Q: What does r²SCAN give for the Na interstitial in rhombohedral yttrium oxyfluoride (remark: this charge state isn't settled)?
A: The shortest Na–F separation, defect charge -1 is 2.25 Å.

Q: What does HSE give for the Na interstitial in fluorite calcium fluoride (remark: this charge state isn't settled)?
A: The shortest Na–F separation, defect charge -1 is 2.22 Å.